DFT results

| Compound | Case | Theory | Remark | Electron potential energy step due to the dopant, SiO2 side minus Si side [eV] |
|---|---|---|---|---|
| Al substituting for Si at the Si(110)/SiO2 interface (abrupt model) | 1.59×10¹⁴ cm⁻² | HSE06 | includes band bending; an idealized interface; this method failed its lab check | 0.17 |